First-principles data

Task: estimate the r2SCAN+rVV10 result for a C atom (in C6H18AlN3; bonded to 3 H and N; C-N 1.49 Å; one of 2 alike) of reacted Al(NMe2)3 (inserted into a surface Ge-Si bond) on Si0.5Ge0.5(100)-(2×1), with one H on each dimer atom (coverage 0.82 per nm²) (remark: one random arrangement of the alloy; other products may be lower).
Answer: shortest bond length C-H 1.09 Å, longest bond length C-H 1.10 Å and height above the adsorbate-free surface's top heavy atom 2.4 Å

Q: What does optB88-vdW//rev-vdW-DF2 give for Br loss from SiBr₃I* to give SiBr₂I* and Br* on the Si-terminated (210) facet of HfSi (axis convention b < c < a) (remark: not checked against measurements; an adsorbate has partly split; a pose with a barely broken bond is lower)?
A: The reaction energy (each species adsorbed separately) is -0.96 eV.

Q: What does RPBE on rescaled r2SCAN geometries give for an added hydrogen atom in amorphous Ru₃₇Ta₃₇N₂₆ (in one cell, at the most stable site, with nearby atoms Ru 1.68, Ta 2.01, Ta 2.10 Å away, without zero-point energy) (remark: not checked against measurements; a learned potential made the glass)?
A: The solution energy at the most stable site (per atom, from H2 gas) is -0.16 eV.

Q: What does r2SCAN give for an O atom (bonded to 1 Ga and 3 Zn; 3.29 Å from the defect) at an O vacancy (charge +2; the missing O was bonded to 4 Zn; nearest metals Zn at 2.1 Å, Zn at 2.6 Å, Zn at 2.8 Å, Zn at 2.9 Å and Ga at 3.5 Å) in amorphous In-Ga-Zn oxide (In:Ga:Zn = 1:3:6) (remark: such values missed their lab check; a learned potential made the glass)?
A: The quadrupole coupling C_Q of ¹⁷O is 1.56 MHz and the field-gradient asymmetry η is 0.49.

Task: estimate the CCSD(T)//ωB97X-D3(BJ) result for the gas-phase dissociative ionization e⁻ + CuCp(N2) → CuCp + N2⁺ + 2 e⁻ (remark: not checked against measurements; some of this molecule's thresholds have a large triples correction).
Answer: thermochemical threshold energy at 0 K 16.79 eV

Q: What does HISS give for the (Sn_Si + P_Si) complex in alpha-quartz silicon dioxide (P3₂21, trigonal) (spin state with total moment 1 μB for defect charge 0 and 0 μB for defect charge -1, metastable form of the defect at charge 0) (remark: such values missed their lab check)?
A: The vertical emission energy if radiative (electron capture at charge 0) is 1.17 eV, the vertical photoionization energy (electron release from charge -1) is 4.89 eV, the vertical emission energy if radiative (hole capture at charge -1) is 4.09 eV and the vertical photoionization energy (hole release from charge 0) is 7.80 eV.

Task: estimate the r2SCAN result for an O atom (bonded to 2 Ga and 1 Zn; 2.59 Å from the defect) at interstitial H (charge -1; as H on metal; nearest metals Zn at 1.6 Å, Zn at 1.6 Å, Ga at 2.7 Å, Ga at 3.0 Å and Ga at 3.4 Å) in amorphous Ga-Zn-O with Ga:Zn = 1:1 (remark: not checked against measurements; a learned potential made the glass; usually not the lowest form at this charge; includes a lasting rearrangement of the glass; without the cell's charged background, about 0.2 eV higher per unit of positive charge; with the core hole its sign may differ).
Answer: initial-state O 1s binding-energy shift (relative to its element's mean in the defect-free film) -0.01 eV and initial-state O 1s binding-energy shift (relative to the same atom without the defect) -0.12 eV

Task: estimate the DD-PBE0 on r2SCAN geometries result for cobalt interstitial in amorphous Na₂Si₂O₅ (defect charge 0, ensemble average over cells) (remark: not checked against measurements; a learned potential made the glass; an electronic state is unsure; a lower path may be missing).
Answer: barrier to migrate 10 Å from its lowest site 1.65 eV